Computed values

Calculations on C1 In2 N1 Sc6 (P4/mmm) (+1.5% shear strain between [110] and [001]) with optPBE-vdW yield a density of states within about 0.2 eV of the Fermi energy of 0.395 states/eV per atom. With DFT-PBEsol, we obtain for Al1 Cu1 Ni1 Ti1 (P-3m1) a formation enthalpy of -0.4 eV per atom. With rVV10, we obtain for C8H18N2Te4 (C2/m) (at 1 GPa) an atomic volume of 12 Å³ per atom. Calculations on Co2Ni (Pnma) with vdW-DF2 yield a calculated VBM–CBM gap of 0.0 eV. Calculations on Sr2CoZnO2S2 (P3m1) with PBE0 yield a net magnetic moment μ of 0.4 μ_B/atom. Calculations on Ni1 O6 Se1 Sr1 (P312) with MACE-MPA-0+D3(BJ) (machine-learned potential) yield an atomic volume of 12 Å³ per atom. Calculations on Mg2C (Fm-3m) (-2.25% biaxial strain in the (001) plane) with DFT-HSE06 yield an electron effective mass m* of 0.26 m₀. With SCAN+rVV10, we obtain for Cd1 Pt6 Sc1 (P4/mmm) (on the lattice of ScPt6Zn) a density of states within about 0.2 eV of the Fermi energy of 0.649 states/eV per atom. With DFT-PBEsol, we obtain for Nb4Co3Ni3Ga2 (Pm) an atomic volume of 13 Å³ per atom. Calculations on Al1 Ca1 Ga1 Pt2 (P4/nmm) with DFT-PBEsol yield a formation enthalpy of -0.9 eV per atom. With SevenNet-0 (machine-learned potential), we obtain for Ca2 Ce1 Ir1 (Cmcm) a bulk modulus B0 of 29 GPa. With DFT-PBEsol, we obtain for LaAlS3 (R-3c) (+1.5% uniaxial strain along [1-100]) an E_strained − E_unstrained of 1.124 meV per atom and an applied uniaxial stress (σ > 0 for tension) of 1.220 GPa. Calculations on MgCd2P2 (P-3m1) with DFT-PBEsol yield a calculated VBM–CBM gap of 0.3 eV. With PET-OMat-S (machine-learned potential), we obtain for fluorite-type PtSn2 (Fm-3m) (-1.5% biaxial strain in the (111) plane) an E_strained − E_unstrained of 0.921 meV per atom and a half-trace of the in-plane stress tensor (compression negative) of -0.521 GPa. Calculations on Al1 Na2 Ni1 O4 (P2/m) (at 2 GPa) with DFT-r2SCAN (remark: not the ground state) yield a longest Ni–neighbour distance in the first coordination sphere of 2.013 Å and a relative volume variation of -1.342 %. With DFT-r2SCAN, we obtain for Hf3 Pt1 S4 Te4 (R3m) (on the lattice of Re3PtS4Te4) a calculated VBM–CBM gap of 0.0 eV. Calculations on NaIF6 (R-3m) with HSEsol yield a calculated VBM–CBM gap of 4.9 eV. Calculations on C7H9NO6S (P-1) (at 1.5 GPa) with LC-ωPBE yield a calculated minimum direct energy gap of 9.277 eV. With r²SCAN+rVV10, we obtain for PdGa2F8 (C2/m) (at 2 GPa) a calculated minimum direct energy gap of 0.742 eV. With DFT-PBEsol, we obtain for Fe1 Ir3 Pd3 (Cm) (remark: not the ground state) a crystallographic density Dx of 16.25 g/cc, an average nearest-neighbor distance of 2.648 Å, an a-axis length of 8.959 Å, a unit-cell parameter b of 2.706 Å, a cell length c of 8.061 Å and a lattice parameter β (conventional cell) of 95.43 deg. With PET-OMat-S (machine-learned potential), we obtain for Ba2 Bi2 Mg1 (Cmc2_1) an atomic volume of 41 Å³ per atom. Calculations on Ag3 Fe3 Mn2 Pt4 (P2/m) with DFT-r2SCAN yield a net magnetic moment μ of 1.0 μ_B/atom. In the lab, unstrained Si (Fd-3m) shows a hole mass of 0.49 m_e (300 K). Calculations on hexagonal diamond Si (P63/mmc) (+0.75% shear strain between [0001] and [1-100]) with DFT-r2SCAN yield a hole effective mass (harmonic mean over directions) of 0.262 m₀, an E_strained − E_unstrained of 0.190 meV per atom and a shear component of the stress tensor of 0.402 GPa. With DFT-PBEsol, we obtain for Al1 Au1 Ti1 (P6_3/mmc) (+1.5% biaxial strain in the (10-10) plane, other dimensions held) a density of states within about 0.2 eV of the Fermi energy of 0.946 states/eV per atom, an E_strained − E_unstrained of 7.112 meV per atom and a half-trace of the in-plane stress tensor (compression negative) of 4.454 GPa.